Calculations on gaseous Cr(C6H7N)(CO)3 (C6H7N has SMILES Nc1ccccc1) (from the crystal with space group P-1, 2 formula units per primitive cell) with rev-vdW-DF2 yield a dipole moment magnitude of 6.10 D, a lowest harmonic frequency of 23 cm^-1 and a mean Cr-C bond length of 2.094 Å. Calculations on Pd on the Al site (PdAl) in wurtzite AlN (charge +1, spin 1, about C3v symmetry, nucleus: N with 4 Al at 1.87 to 1.90 Å, 4.79 Å from the atom with the most spin, mean of 6 alike) with r2SCAN on HSE06 geometries yield a ¹⁴N quadrupole coupling constant e²qQ/h of -0.05 MHz and a local spin population from Voronoi analysis of 0.022 electrons. Calculations on the reaction Ga-N-H* + BCl3 → Ga-N-BCl2* + HCl (next cycle's ligand exchange; following N-H* + GaMe3 → N-GaMe2* + CH4 and then N-GaMe2* + NH3 → N-GaMe(NH2)* + CH4 and then N-GaMe(NH2)* + NH3 → N-Ga(NH2)2* + CH4; the grafted Ga is bonded to one N and one NH2 of the surface) on β-Si₃N₄(0001) surface with 6.0 NH₂/nm² and 6.0 NH/nm² (slab area 1.50 nm² per cell) with HSE06-D3(BJ)//r2SCAN+rVV10 with a ωB97M-V cluster correction (remark: r2SCAN+rVV10 missed its lab check on barriers) yield an E_act (adsorbed reactants → TS) of 0.93 eV, a transition-state energy relative to the separated reactants of -1.35 eV, a reverse activation energy relative to the adsorbed products of 0.06 eV and an overall energy barrier including desorption (largest rise from any state to a subsequent one) of 1.49 eV. With hybrid DFT (HSE06), we obtain for a pair made of a C vacancy and substitutional O (VC–OC) in C (space group Fd3̄m) (minimum-energy configuration at every charge state) a minimum eigenvalue of the elastic dipole tensor P(q = +1), electron chemical potential at the VBM (positive for a defect that expands the host) of -6.6 eV, a P2 (principal elastic dipole components ordered P1 ≤ P2 ≤ P3, positive = expansive), q = +1, EF = E_VBM of 3.3 eV and a largest principal elastic dipole component, q = +1, Fermi level referenced to and set at the VBM (positive sign for lattice dilation) of 10.0 eV. With r2SCAN ΔSCF on r2SCAN+rVV10 geometries, we obtain for a surface O atom (bonded to 2 La, and to Si of the adsorbate; 0.1 Å above the adsorbate-free surface's top heavy atom) beside reacted SiCl4 (split into Cl3Si (on O) and Cl (on La)) on hydroxylated h-La₂O₃(0001) with 10.0 OH nm⁻² (at a coverage of 0.83/nm²) (remark: its lab check passed, but had no case like this; one of several forms of this termination; the surface is metastable, as it has a lower form; the substrate's O line converged slowly; other products may be lower) an initial-state contribution to the O 1s core-level shift relative to the substrate peak of 1.12 eV. With CCSD(T)//ωB97X-D3(BJ), we obtain for the gas-phase dissociative ionization e⁻ + SbH2(OtBu) → SbH(OtBu)⁺ + H + 2 e⁻ (remark: not checked against measurements) a thermochemical threshold Eth(0 K) of 10.07 eV. With rev-vdW-DF2, we obtain for N(ads) on Rh(111) carrying 1.3 preadsorbed hfac ligands per square nanometre (1.57 nm² cell, hfac: hexafluoroacetylacetonate) an adsorbate net charge from Bader charge analysis of -0.67 e, a change in work function due to adsorption of 0.02 eV and a wavenumber of the stiffest harmonic adsorbate mode of 525 cm^-1. Calculations on Ir on the N site (IrN) in MoN (space group Pnma) with optB86b-vdW on r2SCAN geometries (remark: not checked against measurements; the perfect host can distort, which makes this less sure) yield a defect formation energy of dissolved Ir, chemical potentials set by bulk Ir and N₂ of 6.58 eV. With RPBE//rev-vdW-DF2, we obtain for the reaction AlCl3* → AlCl2* + Cl* on Al/Cu-terminated θ-CuAl2(101) (remark: this method puts whole depositions too far uphill) a surface reaction energy ΔE, each adsorbate in its own cell of 0.02 eV. Calculations on the aqueous conversion of [Mn(C2H3O2)(H2O)5]²⁺ (octahedral, quintet, ligand bound by 1 carboxyl O) to [Mn(C2H4O2)(OH)(H2O)4]²⁺ (octahedral, quintet, ligand bound by 1 carboxyl O, protonated at carboxyl O) (balanced by liquid water; ligand, in any protonation state: acetate) with PBE0-D3(BJ)/SMD//B3LYP-D4 with no outer waters (remark: not checked against measurements) yield a standard Gibbs energy difference (products − reactants) at 25 °C of -9.2 kJ mol⁻¹. With RPBE on r2SCAN geometries, we obtain for K_i in amorphous MoN (atom relaxed after insertion at the largest voids, unweighted mean over sites) (remark: not checked against measurements; a learned potential made the glass; the glass settled further at some sites; an estimate, as the glass settled further at some sites) a solution energy with bulk potassium as the reference state of 2.55 eV. With transition-state theory on HSE06-D3(BJ)//r2SCAN+rVV10 with a ωB97M-V cluster correction, we obtain for the etch step (*Si)(*SiH)2SiCl + HF(g) → (*Si)(*SiH)SiClF + *SiH2 (HF breaking the Si-Si chain bond) on (110)-oriented silicon in which every top surface atom carries one H atom (supercell cross-section 1.25 nm²) (remark: r2SCAN+rVV10 missed its lab check on barriers) a log10(r/s⁻¹) for barrier crossing per vacant site from the gas at 1 Torr and 25 °C of -31.9, a log10(r/s⁻¹) for barrier crossing per vacant site from the gas at 1 Torr and 250 °C of -17.0, a log10(r/s⁻¹) for barrier crossing per vacant site from the gas at 1 Torr and 600 °C of -8.9, a base-10 logarithm of the first-order rate constant in s⁻¹ for reaction of the adsorbed reactant at 25 °C of -25.8 and a base-10 logarithm of the first-order rate constant in s⁻¹ for reaction of the adsorbed reactant at 250 °C of -9.7. Calculations on the band of the Hf-O stretch of O bonded to Hf and In (mixed with the bend of OH bonded to Si; one mode per cell) at the reacting site after the step In-O-H* + HfCl4 → In-O-HfCl3* + HCl (earlier: InMe3 binds at O-H and loses Me as CH4, then H2O replaces the grafted group's Me with OH, releasing CH4 (twice)) on α-cristobalite SiO2(101) with 4.9 single silanols per nm² (1.6 nm² cell) with r2SCAN+rVV10 (remark: the product may have lower forms) yield a mean length of the bonds involved in the stretch of 1.860 Å, a bond-projected interatomic force constant in Cartesian coordinates of 29.8 eV/Å² and a fraction of the band's vibrational character from the assigned motion of 33 %. Calculations on polar orthorhombic ZrO₂ (space group 29) with cation-site Zn at 3.12% and compensating O vacancies on 1.56% of the O sublattice ((001) film, +2% biaxial strain, Zr₃₁ZnO₆₃ SQS cell, single domain, axis 1 = long axis, axis 3 ∥ P (fluorite reference)) with DFT (PBEsol) (remark: not checked against measurements) yield an elastic constant C44 of 70 GPa, an elastic constant C55 of 58 GPa and an elastic constant C66 of 87 GPa. Calculations on one H2 molecule in amorphous Sc2O3 (at one cell's lowest site, centred 2.07 Å from the nearest atom of the undisturbed glass, closest contact H to O 1.84 Å) with PBE0-D3(BJ) on r2SCAN+rVV10 geometries (remark: not checked against measurements; a learned potential made the glass; for the intact gas, which may also react with the glass) yield an E_sol (vs. free gas, < 0 if bound) of 0.39 eV. Calculations on the surface step SiH₃CH₃* → CH₃* + SiH₃* on Si-terminated C54-TiSi₂(111) with a preadsorbed Ti coverage of 17.6 nm⁻² (cell cross-section 1.36 nm^2) with RPBE//rev-vdW-DF2 (remark: not checked against measurements; the program warned about an electronic state; an adsorbed state may be short-lived; it may split as it lands) yield a surface reaction energy ΔE, each adsorbate in its own cell of -0.44 eV. Calculations on Al on Zr's site next to Ta on Zr's site in monoclinic ZrO2 (space group P21/c) (charge -1, spin 1/2, about C1 symmetry, nucleus: Ta with 7 O at 2.02 to 2.23 Å, part of the defect and with the most spin) with r2SCAN on HSE06 geometries yield a local spin population from Voronoi analysis of 0.542 electrons. With r2SCAN+rVV10, we obtain for perovskite KTaO3 with 2 Nb for Ta in 8 formula units (one quasi-random cell, stress-free, space group Cm, pseudocubic axes a ≤ b ≤ c) (remark: not checked against measurements; functionals disagree on how polar it is; includes local shifts around the defects) an average polar shift of Ta in the a direction of 0.023 Å, an average b-axis polar displacement of tantalum atoms of 0.023 Å and an average polar displacement of Ta along c of 0.023 Å. With rev-vdW-DF2, we obtain for MoF6 adsorbed on Si-terminated Mo3Si(110) precovered with 7.4 Cl per nm² (1.35 nm² cell) (remark: this method missed its lab check on clean surfaces; the layer rearranges into a higher form than its reference, and a lower one may exist) a chemisorption or physisorption energy (negative if bound) of -0.81 eV and a change in adsorbate binding energy from the clean surface (positive = weakened, negative = strengthened) of 1.16 eV. With transition-state theory on r2SCAN+rVV10, we obtain for the ligand transfer F* + HBr → Br* + HF, which hands Br to a top In atom (originally bonded to 3 O and 3 F) on fluorinated bixbyite In2O3(111), with 3.4 F per nm² (1.78 nm² cell) (remark: this method missed its lab check on barriers; a barrierless path may exist; the reagent may bind far more strongly at the surface's O) a log10 of the first-order rate constant in s⁻¹ for reaction of the adsorbed reactant at 150 °C of 6.9, a log10 of the first-order rate constant in s⁻¹ for reaction of the adsorbed reactant at 250 °C of 7.7 and a log10 of the first-order rate constant in s⁻¹ for reaction of the adsorbed reactant at 350 °C of 8.3. With RPBE//rev-vdW-DF2, we obtain for the reaction cyclo[CCCH2CH2CCCH2CH2]* → cyclo[CCCH2CH2CCCH2CH]* + H* on Ir(100) (remark: not checked against measurements) a surface reaction energy ΔE, each adsorbate in its own cell of -0.09 eV. Calculations on interstitial O near the amorphous Al₂O₃/β-Ga₂O₃(2̄01) interface (4.2 Å into the β-Ga2O3 from interface 1, bonded to 2 O at charge +2, bonded to 3 Ga at charge -2) with TASK (remark: one site in one model; one charge is only metastable; its depth differs with its charge; the same calculation in HSE06 missed its lab check) yield an E(+2/+1) − EV(β-Ga₂O₃) of -0.44 eV. With transition-state theory on rev-vdW-DF2//r2SCAN+rVV10, we obtain for the reaction O-H* + Ti(C5Me5)(OMe)3 → O-Ti(OMe)3* + C5Me5H (first ligand exchange) on hydroxylated anatase TiO2(001), with 4.7 terminal OH per nm² (1.28 nm² cell) (remark: r2SCAN+rVV10 missed its lab check on barriers; a barrierless path may exist; a lower path may exist) a log₁₀ of the first-order rate constant for reaction from the adsorbed state, in s⁻¹, at 100 °C of -4.7, a log₁₀ of the first-order rate constant for reaction from the adsorbed state, in s⁻¹, at 200 °C of -0.9, a log₁₀ of the first-order rate constant for reaction from the adsorbed state, in s⁻¹, at 300 °C of 1.5 and a log₁₀ of the first-order rate constant for reaction from the adsorbed state, in s⁻¹, at 400 °C of 3.2. With LAK on r2SCAN geometries, we obtain for an O atom (bonded to 3 In and 1 Zn at 2.04 to 2.50 Å) in In-Ga-Zn oxide (amorphous, 5:1:3 metal atomic ratio) (defect-free, melt-quenched sample 5) (remark: such values missed their lab check; a learned potential made the glass) a C_Q(¹⁷O) of 3.34 MHz.